ωB97M-V without VV10//ωB97X-D3(BJ) run on gaseous Pd(OH)(hfac), name: (hexafluoroacetylacetonato)(hydroxo)palladium (remark: not checked against measurements) finished: mean static electronic polarizability = 16.8 Å³
DFT-HSE06 run on rhombohedral LaAlO3 [R-3c], Li on Al's site (remark: r2SCAN misplaces the host's 4f levels; the host's gap may be too narrow) finished: transition level above valence band (+2/0) = 0.46 eV, transition level below conduction band (+2/0) = 5.02 eV, transition level above valence band (0/-2) = 0.75 eV, transition level below conduction band (0/-2) = 4.73 eV
DFT-PBEsol run on W diffusion along the Σ13 (31-40)[0001] symmetric tilt grain boundary in hcp Ru (remark: the same calculation in r2SCAN missed its lab check; may depend on the cell's width) finished: migration barrier of the W interstitial or interstitialcy (along [5-720]) = 2.42 eV
r2SCAN molecular dynamics run on bare TiN(100) + 5.6 O/nm², recoil ejection of TiO2 from the surface, E_kick = 16.89 eV away from the surface along its normal, on TiO2 as a whole incl. bridging ligands, single run, 2 Ti-N and 2 O-Ti anchoring bonds, Ti 1.04 Å below the topmost atom, 0.71 nm² cell, 0 K finished: magnetic moment within the TiO2's atomic spheres (at 92.36 fs) = 0.55 μB, magnetic moment within the TiO2's atomic spheres (at 117.52 fs) = 0.10 μB
r2SCAN on r2SCAN+rVV10 geometries run on bare Si(111), with adatoms and rest atoms (2×2), surface Si atom (bonded to 4 Si, and to N of the adsorbate; 0.1 Å above the adsorbate-free surface's top heavy atom) beside intact adsorbed SiMe3(NMe2), coverage 0.65 per nm² (remark: the real surface's full reconstruction is left out) finished: Bader charge of Si (ground state) = 0.38 e, Bader charge of Si (with the core hole, counting its charge) = -0.42 e
RPBE//rev-vdW-DF2 run on Mo(PF3)2* dissociation to Mo(PF3)* + PF3* on β-Mo2N(001) (Mo/N termination) (remark: this method puts whole depositions too far uphill) finished: reaction energy (each species adsorbed separately) = 0.19 eV
DFT-HSE06 run on substitutional N on the O site near the interface of Al2O3 on GaN(0001), depth 1.1 Å in the amorphous Al2O3 from interface 1 (Ga-polar (0001) GaN/a-Al2O3), site with 2 Al and 1 Ga neighbours (remark: one site in one model; one charge is only metastable; the glass itself may hold the carrier; includes a wider rearrangement of the stack; not converged with the cell's size; this method missed its lab check; includes rebonding) finished: vertical level above valence band of GaN (charge +5 to +4) = 2.02 eV, relaxation energy after the vertical transition (charge +5 to +4) = 2.68 eV, mass-weighted displacement ΔQ between the charge states (+5/+4) = 9.3 amu^½ Å
ωB97M-V/C-PCM//B3LYP-D4 with no outer waters run on reaction of [Hf(OH)4(H2O)2] with C8H6O4 in water to give [Hf(C8H4O4)(OH)2(H2O)3] and H2O, ligand, in any protonation state: phthalate (remark: not checked against measurements, and ωB97M-V/SMD's mean absolute error on binding constants is 9.3 log units) finished: log10 of the equilibrium constant at 25 °C = 7.5
harmonic transition-state theory on RPBE//rev-vdW-DF2 run on surface step MoCl4* + Si* → MoCl3* + SiCl* on the Si-terminated Mo3Si(110) surface carrying 8.9 preadsorbed Si per nm², cell cross-section 1.35 nm^2 (remark: may be too fast, as any rise to the separated fragments isn't counted) finished: log10 of the forward rate constant in s⁻¹ (200 °C, per site at unit coverages) = 6.4, log10 of the forward rate constant in s⁻¹ (300 °C, per site at unit coverages) = 7.6, log10 of the forward rate constant in s⁻¹ (400 °C, per site at unit coverages) = 8.4
PBEsol ΔSCF on HSE06 geometries run on amorphous Al2O3 on amorphous InGaZnO4, O atom (bonded to 1 Ga at 1.83 Å, 1 Al at 1.86 Å and 1 Zn at 1.98 Å; 3.0 Å from the defect's centre; 0.8 Å into the amorphous InGaZnO4 from the interface) at a Ga vacancy with added 2 H (charge -1; 2.3 Å into the amorphous InGaZnO4 from the interface) in a stack (remark: atoms' shifts narrowly missed their lab check; one small model of the interface; includes a wider rearrangement of the stack; an unsure alignment; the passivant doesn't stay bonded at the defect) finished: core-level O 1s binding-energy shift (relative to the same atom without the defect) = 0.15 eV, initial-state part of the O 1s shift (relative to the same atom without the defect) = 0.20 eV, final-state (screening) part of the O 1s shift (relative to the same atom without the defect) = -0.05 eV
PBEsol on HSE06 geometries run on monoclinic zirconium(IV) oxide, Mg_Zr-Ta_Zr complex, charge -2, spin 1/2, about C1 symmetry, nucleus: Zr with 7 O at 2.07 to 2.26 Å, 3.47 Å from the atom with the most spin finished: net spin on the atom (in its Voronoi cell) = 0.034 electrons
r2SCAN-D4/SMD//B3LYP-D4 run on the aqueous cleavage of the Si-O bond of Si(OSiH3)F2-OSiH3 (a cluster model of SiO2) by water, 2 further explicit waters, in pure water, associative path (remark: this method missed its lab check; the change with temperature is unreliable) finished: log10 of the Eyring rate per bond in s⁻¹ (80 °C, in pure water) = 4.0, log10 of the Eyring rate per bond in s⁻¹ (160 °C, in pure water) = 3.7